Computed values

Formula & Case & Functional & Remark & Change in adsorption energy from the clean surface (positive if weaker) [eV] \\
\hline
atomic O adsorbed on Mo(321) precovered with 2.4 (Cp) per nm² & 1.67 nm² cell & optB88-vdW//rev-vdW-DF2 & the same calculation in rev-vdW-DF2 missed its lab check on clean surfaces; the layer has a lower arrangement that the search missed; the clean surface's cell may differ in width & 0.06 \\